ordered Mg0.5Zn0.5S in P-4m2 | r2SCAN | formation energy -1.3 eV/atom
RbY2TlSe4 in P-6m2 | LDA (remark: doubtful: it includes the strain energy of another functional's geometry) | formation energy -1.6 eV/atom
Cu3AgIn2 in P1 | r²SCAN+rVV10 | formation energy 0.0 eV/atom
KYSe2 in P-3m1 | r2SCAN | formation energy -2.0 eV/atom
BaMgIn3 in I-4m2 | mBEEF | formation energy -0.5 eV/atom
YScPdZn in Amm2 | rMS-RPBEl (remark: doubtful: it includes the strain energy of another functional's geometry) | formation energy -0.6 eV/atom
Hf3Ir6Zn2Ga in Immm | vdW-DF-cx (remark: doubtful: it includes the strain energy of another functional's geometry) | formation energy -0.8 eV/atom
RbAgZnS2 in C2/c | PBEsol+D3(BJ) (remark: doubtful: it includes the strain energy of another functional's geometry) | formation energy -0.8 eV/atom
Na2PtI2Br4 in P-1 | PET-MAD-S 1.6+D3(BJ) (machine-learned potential) | formation energy -1.1 eV/atom
ordered HgS0.5Se0.5 in Pmc21 | PBEsol | formation energy -0.2 eV/atom
MgHg2Se2Te in Imm2 | r²SCAN+rVV10 | formation energy -0.5 eV/atom
WCu2Ag in P4/mmm | vdW-DF3-opt1 | formation energy 0.2 eV/atom